Task: estimate the r2SCAN+rVV10 result for a β-Si$_{3}$N$_{4}$(10-10) slab, initially clean, following replacement of nitrogen by fluorine (0.8 N nm⁻², 3 F for each) (1.32 nm² cell) (remark: a rebuilt layer, which a real surface needn't reach; from a provisional projection).
Answer: mean ICOHP of the intact back bonds to N before the modification (surface Si bonded to 1 F of the added atoms) -9.75 eV and mean ICOHP of the intact back bonds to N after the modification (surface Si bonded to 1 F of the added atoms) -8.23 eV

Task: estimate the r2SCAN+rVV10 result for the GaN (0001) face bearing H$_{2}$O on one in four first-layer Ga atoms and OH on all the others, once F has displaced 8.6 OH/nm² (1.05 nm² cell) (remark: from a provisional projection; the polar slab has an unscreened field; the starting surface has a lower form).
Answer: mean ICOHP of the intact back bonds to N before the modification (surface Ga bonded to 1 F of the added atoms) -5.71 eV and mean ICOHP of the intact back bonds to N after the modification (surface Ga bonded to 1 F of the added atoms) -5.65 eV

Task: estimate the r2SCAN+rVV10 result for AlN(10-10), with one OH on each top Al and one H on each top N, after adsorbing 1.1 HF per nm² (0.93 nm² cell) (remark: a rebuilt layer, which a real surface needn't reach; from a provisional projection; the starting surface has a lower form).
Answer: mean ICOHP of the intact back bonds to N before the modification (surface Al bonded to 1 F of the added atoms) -5.43 eV and mean ICOHP of the intact back bonds to N after the modification (surface Al bonded to 1 F of the added atoms) -5.69 eV